Simulation summary

## In3Al2Sb2As3 in R3m, +2% uniaxial strain along [1-100]
DFT (PBEsol) results
energy relative to the unstrained structure: 1.972 meV atom⁻¹
tension-positive uniaxial stress: 1.278 GPa

## hexagonal germanium dioxide, +3% biaxial strain in the (0001) plane, other dimensions held
PET-OMAD-S (machine-learned potential) results
energy relative to the unstrained structure: 5.493 meV atom⁻¹
mean in-plane stress (negative in compression): 2.054 GPa

## zinc sulfide in P63mc, +1% uniaxial strain along [1-100], other dimensions held
DFT (PBEsol) results
energy relative to the unstrained structure: 0.777 meV atom⁻¹
tension-positive uniaxial stress: 1.294 GPa

## Cd4SSe3 in Pm, +1.6% biaxial strain in the (001) plane, other dimensions held
r2SCAN meta-GGA results
energy relative to the unstrained structure: 5.158 meV atom⁻¹
mean in-plane stress (negative in compression): 1.781 GPa

## β-magnesium silicide, +2% biaxial strain in the (111) plane
N12 results
energy relative to the unstrained structure: 7.192 meV atom⁻¹
mean in-plane stress (negative in compression): 2.801 GPa

## CaCl2-type platinum dioxide, -4.5% uniaxial strain along [001], other dimensions held
r2SCAN meta-GGA results
energy relative to the unstrained structure: 34.78 meV atom⁻¹
tension-positive uniaxial stress: -22.79 GPa

## half-Heusler ScPtSb, -3% biaxial strain in the (110) plane, other dimensions held
DFT (PBEsol) results
energy relative to the unstrained structure: 38.16 meV atom⁻¹
mean in-plane stress (negative in compression): -10.41 GPa

## gamma′-trinickel aluminide, -1% uniaxial strain along [001]
PET-OMat-S (machine-learned potential) results
energy relative to the unstrained structure: 0.437 meV atom⁻¹
tension-positive uniaxial stress: -1.213 GPa

## HfZr2Co3Zn3In3 in Imm2, +1.5% biaxial strain in the (001) plane
optB88-vdW results
energy relative to the unstrained structure: 1.640 meV atom⁻¹
mean in-plane stress (negative in compression): 1.157 GPa

## silicon phosphide in P-3m1, -2% biaxial strain in the (0001) plane
r2SCAN+D3(BJ) results
energy relative to the unstrained structure: 11.27 meV atom⁻¹
mean in-plane stress (negative in compression): -4.492 GPa

## zinc-blende ZnSe in F-43m, -1.5% uniaxial strain along [111]
DFT (PBEsol) results
energy relative to the unstrained structure: 1.677 meV atom⁻¹
tension-positive uniaxial stress: -1.490 GPa

## KNaTa2O6 in Fm-3m, -4.5% biaxial strain in the (001) plane
r2SCAN meta-GGA results
energy relative to the unstrained structure: 99.11 meV atom⁻¹
mean in-plane stress (negative in compression): -30.94 GPa